- La3 Nb1 O7 in #63, ion: O, by: vacancy, directions: 1: HSE06 (on a learned potential's structures, which DFT didn't relax again where its forces were small, with any size correction from that potential's own relaxations, and in HSE06's lattice) (remark: here with no correction for the supercell's size) migration barrier for O by vacancies along the easiest path, by HSE06 0.84 eV
- inverse spinel copper(II) gallate in #74: HSE06 (on a learned potential's structures, which DFT didn't relax again where its forces were small, with any size correction from that potential's own relaxations, and in HSE06's lattice) (remark: here with no correction for the supercell's size) migration barrier for O by vacancies along the easiest path, by HSE06 0.75 eV
- Cu1 Mg1 O2 in #67: HSE06 (on a learned potential's structures, which DFT didn't relax again where its forces were small, with any size correction from that potential's own relaxations, and in HSE06's lattice) (remark: here with no correction for the supercell's size) migration barrier for O by vacancies along the easiest path, by HSE06 2.00 eV
- iron(III) niobate in #51, ion: O, by: vacancy, directions: 1: a search for hops corrected in HSE06 (with a learned potential, which alone relaxed some or all structures) (remark: here with no correction for the supercell's size) migration barrier for O by vacancies along the easiest path, by HSE06 0.07 eV
- Mg2 O4 Th1 in #129, ion: O, by: vacancy, directions: 1: a search for hops corrected in HSE06 (with a learned potential, which alone relaxed some or all structures) (remark: here with no correction for the supercell's size) migration barrier for O by vacancies along the easiest path, by HSE06 0.97 eV
- h-yttrium orthoferrite in #185, ion: O, by: vacancy, directions: 1: a search for hops corrected in HSE06 (with a learned potential, which alone relaxed some or all structures) (remark: here with no correction for the supercell's size) migration barrier for O by vacancies along the easiest path, by HSE06 0.92 eV
- Sn5O6 in P-1, ion: O, by: vacancy, directions: 1: a search for hops corrected in HSE06 (with a learned potential, which alone relaxed some or all structures) migration barrier for O by vacancies along the easiest path, by HSE06 0.18 eV